First-principles data

Task: estimate the PBE result for monoclinic Ge4Si in #12 (-0.8% biaxial strain in the (100) plane).
Answer: energy relative to the unstrained structure 1.493 meV/atom and mean in-plane stress σ_∥ (positive = tensile) -1.253 GPa